Simulation summary

[ωB97X-D3(BJ)] gaseous IrF3(NH2)⁻, triplet, anion of: amidotrifluoroiridium: shortest Ir-F distance (center to ligand) = 1.935 Å, longest Ir-F distance (center to ligand) = 1.970 Å, Ir-N distance = 1.903 Å, smallest F-Ir-F angle = 90 degrees, largest F-Ir-F angle = 179 degrees, smallest F-Ir-N angle = 90 degrees